First-principles data

Crystal & Symmetry & Functional & Debye temperature derived from elastic moduli [K] \\
\hline
ScAlO$_3$ (scandium aluminate) & No. 161 & DFT (PBEsol) & 779.9 \\
ordered Ga$_{0.4}$Al$_{0.6}$As & No. 8 & PET-OMat-S (machine-learned potential) & 354.9 \\